Compound & Space group & System & Functional & Remark & Result \\
\hline
Mo(CH$_{3}$NCH$_{2}$)(N(CH$_{3}$)$_{2}$) adsorbed on the Mo(110) surface & - & - & r²SCAN+rVV10//rev-vdW-DF2 & the same calculation in rev-vdW-DF2 missed its lab check & formation energy ΔE$_{f}$ with respect to solid molybdenum and gaseous CH$_{4}$, NH$_{3}$ and H$_{2}$ 2.00 eV \\
alpha-quartz SiO2 & P3221 & interstitial F, charge 0, spin 1/2, about C1 symmetry, nucleus: Si with 4 O at 1.59 to 1.62 Å, 3.63 Å from the atom with the most spin & HSE06 & - & spin-up minus spin-down electron count in the atom's Voronoi cell 0.006 electrons; N$_{s}$↑ − N$_{s}$↓ in the atom's PAW sphere 0.001 electrons; p-projected spin magnetization within the atom's PAW sphere 0.002 electrons; N$_{d}$↑ − N$_{d}$↓ in the atom's PAW sphere 0.002 electrons \\
SiH on Si-terminated MnP-type RhSi(011), axes b < a < c & - & - & optB88-vdW//rev-vdW-DF2 & the same calculation in rev-vdW-DF2 missed its lab check & reaction energy of formation from gaseous SiH$_{4}$ and gaseous H$_{2}$ -0.51 eV \\
the gas-phase dissociative ionization e⁻ + W(CO)(N2) → W(N2) + CO⁺ + 2 e⁻ & - & - & CCSD(T)//ωB97X-D3(BJ) & not checked against measurements; includes a large, rough spin-orbit shift; a ground state's spin is unsure & thermochemical threshold at 0 K 15.19 eV \\